First-principles data

| Formula | Space group | Method | Remark | Result |
|---|---|---|---|---|
| Sr3Be3SbAs2H3 | No. 146 | r2SCAN-L | - | reciprocal of the direction-averaged inverse hole effective mass 0.780 mₑ; mixing energy relative to SrBeAsH and SrBeSbH in the P3m1 structure 7.965 meV atom⁻¹ |
| Ba2Al2O5 | No. 12 | PBEsol | doubtful: two programs disagree under PBEsol | reciprocal of the direction-averaged inverse hole effective mass 2.752 mₑ |
| Mg4TaNbN6 | C2 | LDA | - | reciprocal of the direction-averaged inverse hole effective mass 0.634 mₑ; mixing energy relative to Mg2TaN3 and Mg2NbN3 in the C2/c structure 0.146 meV atom⁻¹ |
| BTaO4 | No. 216 | MS0 | doubtful | reciprocal of the direction-averaged inverse hole effective mass 1.898 mₑ |